DFT results

formula  space group  functional  momentum-space separation Δk of the Weyl nodes nearest the Fermi energy from HSE06 [Å⁻¹]  log₁₀ of the HSE06 free-electron density n (cm⁻³) at 300 K
SnGeSe2  R3m  HSE06 with spin-orbit coupling  0.00  17.8